{"formula": "K2Cu9CdV6O26", "sg": "Pm", "xc": "r2SCAN+U", "volume [Å3/atom]": 12.3}